Calculated properties

Calculations on a sheet of NbOS (two layers, parallel, O over a hollow) with DFT (PBE) yield an electronic density of states near the Fermi level (within about 0.2 eV) of 1.191 states/eV per atom.